Simulation summary

According to DFT-r2SCAN, Fe₂ZnAl (I4/mmm, no. 139) (ferromagnetic) has an energy of formation of -0.1 eV per atom.

According to DFT-PBEsol, Ca5Au4Mg (P4/mmm) has an energy of formation of -0.6 eV per atom.

According to r²SCAN+rVV10, V₂SSe₃ (Pmn2₁, no. 31) has an energy of formation of -0.9 eV per atom.

At the SevenNet-l3i5 (machine-learned potential) level, Sc₄Pd₅In (P4/mmm, no. 123) shows an energy of formation of -0.9 eV per atom.

At the DFT-r2SCAN level, InGaPSb (P3m1, no. 156) shows an energy of formation of -0.3 eV per atom.

At the rMS-RPBEl level, Hf₄PtSe₅Te₅ (P3m1, no. 156) (remark: doubtful: it includes the strain energy of another functional's geometry) shows an energy of formation of -0.9 eV per atom.

According to DFT-PBEsol, CoPd₆Al (P4/mmm, no. 123) (remark: not the ground state; doubtful) has an energy of formation of -0.3 eV per atom.

At the vdW-DF-cx level, HgZnSn₂Sb₄ (Ama2, no. 40) (remark: doubtful: it includes the strain energy of another functional's geometry) shows an energy of formation of 0.1 eV per atom.